crystal  system  method  remark  In 3d BE shift vs. mean In BE of the defect-free film [eV]
a-InZnO (In:Zn = 5:1)  In atom (neighbours O at 2.08, 2.13, 2.18 and 2.24 Å; H at 1.80 Å; nearest metal Zn at 3.10 Å; 1.8 Å from the defect) at two interstitial H from a split H2 (charge 0; as one H on metal and a hydroxyl; the metals nearest to either H are In at 1.8 Å, Zn at 2.3 Å, In at 2.6 Å, In at 2.8 Å and In at 3.2 Å)  LAK ΔSCF on r2SCAN geometries  not checked against measurements; a learned potential made the glass  -0.49
amorphous InGaZnO_x (In/Ga/Zn molar ratio 10/1/1)  In atom (with a share of the trapped electrons; neighbours O at 2.14, 2.20, 2.22 and 2.35 Å; nearest metal In at 2.92 Å; 1.78 Å from the defect) at an O vacancy with one H 2.1 Å away (charge -1; as H on metal; the missing O was bonded to 3 In and 1 Zn; the metals nearest to the vacant site are In at 1.6 Å, In at 1.8 Å, Zn at 2.4 Å, In at 2.8 Å and In at 3.5 Å)  r2SCAN ΔSCF  not checked against measurements; a learned potential made the glass; it may ionize in a larger cell; metals trap two of the electrons, and in HSE06 such forms are almost never as stable as charge +1; without the cell's charged background, about 0.2 eV higher per unit of positive charge  -0.25
In2O3 in the amorphous phase  In atom (with a share of the trapped electrons; neighbours O at 2.16, 2.17, 2.18 and 2.26 Å; nearest metal In at 2.92 Å; 2.58 Å from the defect) at interstitial H (charge -1; as a hydroxyl; nearest metals In at 2.6 Å, In at 2.7 Å, In at 2.7 Å, In at 2.7 Å and In at 2.9 Å)  HSE06 ΔSCF on r2SCAN geometries  not checked against measurements; a learned potential made the glass; it may ionize in a larger cell; metals trap two of the electrons, and in HSE06 such forms are almost never as stable as charge +1; without the cell's charged background, about 0.2 eV higher per unit of positive charge  -0.42
a-InZnO (In:Zn = 2:1)  In atom (neighbours O at 2.04, 2.09, 2.15 and 2.38 Å; H at 1.80 Å; nearest metal In at 3.29 Å; 1.68 Å from the defect) at an O vacancy holding one H (charge +1; as H on metal; the missing O was bonded to 3 In; nearest metals In at 1.7 Å, In at 2.0 Å, In at 3.3 Å, Zn at 3.5 Å and In at 3.6 Å)  r2SCAN ΔSCF  not checked against measurements; a learned potential made the glass; includes a lasting rearrangement of the glass; without the cell's charged background, about 0.2 eV higher per unit of positive charge  -0.11